DFT results

[r2SCAN+U] Ba3Ti2VO8 (P-3m1): average volume of barium atoms by Bader partitioning = 23.3 Å³, average volume of titanium atoms by Bader partitioning = 8.1 Å³, average volume of vanadium atoms by Bader partitioning = 9.8 Å³, average volume of oxygen atoms by Bader partitioning = 15.2 Å³
[r²SCAN] Ca3RhSi3 (Cmcm): average volume of calcium atoms by Bader partitioning = 14.2 Å³, average volume of rhodium atoms by Bader partitioning = 26.9 Å³, average volume of silicon atoms by Bader partitioning = 25.8 Å³
[r2SCAN+U+rVV10] Tl3CoCl5 (I4/mcm): average volume of thallium atoms by Bader partitioning = 29.2 Å³, average volume of cobalt atoms by Bader partitioning = 12.4 Å³, average volume of chlorine atoms by Bader partitioning = 29.0 Å³
[r2SCAN+U+rVV10] Cs2InTiI6 (C2/m): average volume of cesium atoms by Bader partitioning = 43.0 Å³, average volume of indium atoms by Bader partitioning = 27.7 Å³, average volume of titanium atoms by Bader partitioning = 11.8 Å³, average volume of iodine atoms by Bader partitioning = 51.6 Å³
[r2SCAN+rVV10] C10H11CoNO8 (P21): average volume of nitrogen atoms by Bader partitioning = 10.6 Å³, average volume of hydrogen atoms by Bader partitioning = 3.7 Å³, average volume of cobalt atoms by Bader partitioning = 9.3 Å³, average volume of carbon atoms by Bader partitioning = 8.1 Å³, average volume of oxygen atoms by Bader partitioning = 15.5 Å³
[r²SCAN] Hf4SnPN2 (P-6m2): average volume of hafnium atoms by Bader partitioning = 13.2 Å³, average volume of tin atoms by Bader partitioning = 26.9 Å³, average volume of phosphorus atoms by Bader partitioning = 20.4 Å³, average volume of nitrogen atoms by Bader partitioning = 12.5 Å³
[r²SCAN] Yb3TlN (Pm-3m): average volume of ytterbium atoms by Bader partitioning = 17.2 Å³, average volume of thallium atoms by Bader partitioning = 43.0 Å³, average volume of nitrogen atoms by Bader partitioning = 15.6 Å³
[r2SCAN+U] CuCrAsO6 (P42nm): average volume of copper atoms by Bader partitioning = 7.5 Å³, average volume of chromium atoms by Bader partitioning = 6.7 Å³, average volume of arsenic atoms by Bader partitioning = 5.8 Å³, average volume of oxygen atoms by Bader partitioning = 10.7 Å³